{"formula": "Pb15RhS32", "sg": "C2", "xc": "hybrid DFT (HSE06)", "ρ_calc [g/cm³]": 6.16}
{"formula": "Cs2Ir5O10", "sg": "C2/m", "xc": "DFT (r2SCAN)", "ρ_calc [g/cm³]": 10.10, "energy above the convex hull of competing phases [meV per atom]": 42, "E_coh per atom [eV/atom]": 4.85, "total density of states (TDOS) at E_F [per eV per atom]": 0.30}
{"formula": "Sr3Ir8PbGe6Si2", "sg": "P4mm", "xc": "DFT (r2SCAN)", "ρ_calc [g/cm³]": 11.14, "E_coh per atom [eV/atom]": 5.52, "total density of states (TDOS) at E_F [per eV per atom]": 0.267}
{"formula": "Ba2RuGe3", "sg": "P-62m", "xc": "DFT (r2SCAN)", "ρ_calc [g/cm³]": 5.73, "energy above the convex hull of competing phases [meV per atom]": 255, "E_coh per atom [eV/atom]": 4.04, "total density of states (TDOS) at E_F [per eV per atom]": 0.68}
{"formula": "K2TiN2", "sg": "Ibam", "xc": "DFT (r2SCAN)", "ρ_calc [g/cm³]": 2.78, "E_coh per atom [eV/atom]": 4.05}
{"formula": "In15GaN16", "sg": "I-43m", "xc": "r2SCAN+rVV10", "ρ_calc [g/cm³]": 6.88, "energy above the convex hull of competing phases [meV per atom]": 21, "E_coh per atom [eV/atom]": 3.88}
{"formula": "Ge12Si11", "sg": "Pm-3n", "xc": "r2SCAN+rVV10", "ρ_calc [g/cm³]": 3.53, "energy above the convex hull of competing phases [meV per atom]": 94, "E_coh per atom [eV/atom]": 4.33}
{"formula": "Bi15MoAs8S12", "sg": "P3m1", "xc": "r2SCAN+rVV10", "ρ_calc [g/cm³]": 7.54, "energy above the convex hull of competing phases [meV per atom]": 118, "E_coh per atom [eV/atom]": 3.13}
{"formula": "Zr2Se", "sg": "Pnnm", "xc": "DFT (r2SCAN)", "ρ_calc [g/cm³]": 7.14, "energy above the convex hull of competing phases [meV per atom]": -14, "E_coh per atom [eV/atom]": 5.69, "total density of states (TDOS) at E_F [per eV per atom]": 0.60}
{"formula": "Ba2AgAs", "sg": "R-3m", "xc": "r2SCAN+rVV10", "ρ_calc [g/cm³]": 4.87, "E_coh per atom [eV/atom]": 3.47}
{"formula": "Ge3Mo2O9", "sg": "P-1", "xc": "r2SCAN+U", "ρ_calc [g/cm³]": 6.35, "energy above the convex hull of competing phases [meV per atom]": 70}
{"formula": "BaHfSe2", "sg": "P63/mmc", "xc": "r2SCAN+rVV10", "ρ_calc [g/cm³]": 7.81, "energy above the convex hull of competing phases [meV per atom]": 340, "E_coh per atom [eV/atom]": 5.13, "total density of states (TDOS) at E_F [per eV per atom]": 0.74}